{"compound": "MgZnSe2", "space_group": "R3m", "method": "RPBE", "volume [Å^3/atom]": 27.0}